DFT results

MgZnSiO4 (I212121) / GLLB-SC / computed widest gap near the Fermi level: 6.441 eV / computed gap between filled and empty levels: 6.441 eV